Calculated properties

[Cu(C₅H₇O₂)₂]⁻(aq) (trigonal planar, singlet, ligand bound by 1 C and 2 carbonyl O; ligand, in any protonation state: acetylacetonate) was studied in ωB97M-V/SMD//B3LYP-D4 with 12 explicit outer waters, where its net IAO charge on the outer-sphere waters equals -0.48 e. the [Au(C₂H₆NO)(H₂O)₂]2+ cation in aqueous media (square planar, singlet, ligand bound by 1 alcohol O and 1 amine N; ligand, in any protonation state: ethanolamine) was studied in ωB97M-V/SMD//B3LYP-D4 with 12 explicit outer waters, where its net IAO charge on the outer-sphere waters equals 0.55 e. Within ωB97M-V/SMD//B3LYP-D4 with 12 explicit outer waters, the [Ru(C₂H₈N₂)₂(H₂O)₂]2+ cation in aqueous media (octahedral, singlet, ligand bound by 4 amine N; ligand, in any protonation state: ethylenediamine) is found to have a net IAO charge on the outer-sphere waters of 0.26 e. Within ωB97M-V/SMD//B3LYP-D4 with 12 explicit outer waters, [Au(C₂HO₄)(H₂O)](aq) (linear, singlet, ligand bound by 1 carboxyl O, protonated at carboxyl O; ligand, in any protonation state: oxalate) is found to have a net IAO charge on the outer-sphere waters of 0.13 e.